Crystal & Case & Theory & Remark & Result \\
\hline
SiH$_3$I* decomposition to SiH$_2$I* + H* on the Si termination of C49-TiSi$_2$(021) in the a < c < b cell setting & - & r²SCAN+rVV10//rev-vdW-DF2 & not checked against measurements & reaction energy E$_{rxn}$, non-interacting separate adsorbates -1.31 eV \\
the gas-phase reaction ScCl3(OMe2) → ScCl3 + Me2O & - & r²SCAN-D4//PBE0-D3(BJ) & not checked against measurements & bond dissociation enthalpy at 298 K 140.1 kJ mol⁻¹ \\
AlF* dissociation to Al* and F* on the Ru(0001) surface & - & r²SCAN+rVV10//rev-vdW-DF2 & the same calculation in rev-vdW-DF2 missed its lab check & activation barrier relative to the adsorbed reactant 1.95 eV; TS energy vs. gas-phase reactant -1.46 eV \\
Mg/Ta co-substituted AlN in the layered hexagonal phase, kept flat, with cation-site fractions of 25% and 12.5%, respectively & 0% biaxial strain relative to the wurtzite phase's (0001) plane, one Al$_{30}$Mg$_{12}$Ta$_6$N$_{48}$ SQS cell & DFT (r2SCAN) & not checked against measurements & a-axis length 3.221 angstrom; cell parameter c 4.481 angstrom \\
bare W(110) versus amorphous HfO2 with 6.7 OH per nm² & initial uptake of tetrakis(tert-butoxo)hafnium after the inhibitor butanal (100 Pa; a layer with a one-molecule gap in each cell wherever it stays), precursor at 10 Pa & transition-state theory on r²SCAN+rVV10 (no better than guessing on published processes) & this method missed its lab check on sticking probabilities; first steps on ideal surfaces, not a film's selectivity; one patch of a glass that a learned potential made; this approach missed its lab check on selectivity; uptake on HfO2 is rough; uptake on W(110) may be too high & log10 of the relative uptake rate on W(110) versus HfO$_2$ at 150 °C -7.3; log10 of the relative uptake rate on W(110) versus HfO$_2$ at 250 °C -8.0; log10 of the relative uptake rate on W(110) versus HfO$_2$ at 350 °C -8.5 \\
bare tungsten(110) & reaction HfCp(NMe2)3 → C11H22HfN3* + H* (by C-H scission; HfCp(NMe2)3 = (cyclopentadienyl)tris(dimethylamido)hafnium) at a full inhibitor layer of aniline (bound by aniline → C6H6N* + ½ H2; 2.0 per nm²), less one molecule per cell,, at a gas pressure of 10 Pa, in a 1.48 nm² simulation cell & transition-state theory on optB88-vdW//r²SCAN+rVV10 & not checked against measurements; an unconfirmed saddle; with estimated vibrations & Arrhenius activation energy of the surface reaction starting from the adsorbed state at 250 °C 0.71 eV; common logarithm of the forward reaction rate coefficient (per second, from the adsorbed state) at 250 °C 6.3; log10(k_−1/s⁻¹) for the reverse step at 250 °C -6.8; log10 of the probability of reaction per gas-surface collision at 250 °C 0.0 \\
MoOF$_4$ adsorbed on B-precovered Mo(110) with 23.2 B atoms per nm² & A = 1.12 nm² & RPBE//rev-vdW-DF2 & the same calculation in rev-vdW-DF2 missed its lab check on clean surfaces & adsorption energy E$_{ads}$ (negative = bound) 0.19 eV \\
amorphous Al2O3 on β-Ga2O3(-201) & Ga atom (bonded to 3 O at 1.78 to 1.81 Å and 1 F at 1.95 Å; bonded to the added F; 0.5 Å into the β-Ga2O3 from the interface) at an O vacancy with added F (charge +1; 1.1 Å into the β-Ga2O3 from the interface) in a stack & r²SCAN ΔSCF on HSE06 geometries & atoms' shifts narrowly missed their lab check; one small model of the interface; the glass has partly ordered & core-level Ga 2p binding-energy shift (relative to the mean line inside the β-Ga2O3 without the defect) 0.93 eV \\